Computed values

crystal	space group	system	theory	remark	result
Sn3Si4Ge	Cm, monoclinic	-	PBE	-	energy of formation 0.20 eV/atom
NbP	I41md	(110) surface, 4.7 Å film	PBE	doubtful: it includes the strain energy of another functional's geometry	surface energy 1.98 J/m2
elpasolite cesium sodium indium chloride(110) surface	-	t_film = 11.1 Å	r2SCAN	-	electron affinity 3.57 eV
Ge3Sn(11-20) surface	P3m1, trigonal	6.2 Å slab, dangling bonds saturated with H	r2SCAN	-	electron affinity 3.08 eV
TiAuCu2(110) surface	P4/mmm, tetragonal	t_film = 6.7 Å	PBEsol	-	net moment 0.15 μB/atom
NbS2	P63/mmc	sheet, 3 layers	r2SCAN	-	work function 6.25 eV
Ba2Pt3O8	R-3m, rhombohedral	-	SevenNet-0 (machine-learned potential)	-	volume 16.0 Å³/atom
platinum diselenide (PtSe2)	-	neutral Se-on-Pt antisite (SePt) in a sheet, simulation box of 36 atoms	PBE	-	height between the outermost atoms 2.814 Å; mean outward shift of the defect site's first shell of neighbours 0.142 Å; largest shift of a host atom 0.144 Å
monoclinic Bi2Pd(010) surface	-	t_film = 8.7 Å	PBE	-	density of states within about 0.2 eV of the Fermi level 0.539 states/eV per atom
Cs2HfI6	Fm-3m	neutral Cs vacancy, 36-atom cell	PBE	-	mean outward shift of the defect site's first shell of neighbours 0.037 Å; largest shift of a host atom 0.039 Å
marcasite-type iron diselenide	-	neutral Se-on-Fe antisite (SeFe), simulation box of 24 atoms	r2SCAN	-	net spin moment of the cell 2 μB; largest spin moment on one atom 0.452 μB
SnGeSb4Te8	C2/m, monoclinic	-	rVV10	-	theoretical gap between filled and empty levels 0.183 eV
Ta6GaGe	Pm-3	-	PW91	-	density of states within about 0.4 eV of the Fermi level 1.077 states/eV per atom
potassium tetrafluoroaluminate (KAlF4)	I-4m2, tetragonal	(100)-oriented surface, t_film = 11.0 Å	r2SCAN+rVV10	-	surface energy 0.30 J/m2
B27 titanium monosilicide(100) surface	-	t_film = 16.3 Å	RPBE	-	density of states within about 0.2 eV of the Fermi level 0.510 states/eV per atom
Y2Ni2SiTe(11-20) surface	R3m, rhombohedral	t_film = 6.4 Å	LDA	-	surface energy 1.49 J/m2